Computed values

orthorhombic YZrNO2 [I212121] / HSE06 / calculated E_gap: 3.4 eV
ReCoSi [P-62m] / PBEsol / ΔEf: -0.4 eV per atom
W2MoSe2Te4 [P3m1] / r²SCAN+rVV10 (remark: doubtful: it includes the strain energy of another functional's geometry) / ΔEf: -0.3 eV per atom
orthorhombic calcium titanium trioxide [Pnma] / PBEsol / εs: 506 [observed: static permittivity = 167.7 (298 K, at 1 kHz)]